Calculated properties

With SevenNet-l3i5 (machine-learned potential), we obtain for Al$_4$P$_2$AsSb in Pmm2 an elastic Debye temperature of 362.0 K.
With PBE, we obtain for LiTiC$_2$O$_6$ in R32 a volume of 10.2 Å³/atom.
With PET-MAD-S 1.6 (machine-learned potential), we obtain for RuNbN$_2$ in P4/mmm (remark: without LO-TO splitting) a top optical phonon of 420 cm-1.
Calculations on chalcopyrite zinc tin phosphide in I$\bar{4}$2d ((100) plane strained biaxially by +0.8%) with PBEsol yield a mean electron mass of 0.06 m_e.
With PBEsol, we obtain for nickel digermanide (NiGe$_2$) in Cmce ((001) plane strained biaxially by -1%) a density of states within about 0.4 eV of the Fermi level of 0.361 states/eV per atom and a mean in-plane stress, positive in tension of -2.463 GPa.
Calculations on HfZr2TiO8 in P2/m with rSCAN yield a mean electron mass of 1.45 m_e.
Calculations on Nb$_2$CuAl in Pmmm ((001) plane strained biaxially by +0.5%) with BLYP yield a density of states within about 0.2 eV of the Fermi level of 0.711 states/eV per atom.
With GFN1-xTB (tight binding), we obtain for GaAl$_2$BP$_4$ in Pm ((001) plane strained biaxially by -2%) a volume of 18.8 Å³/atom.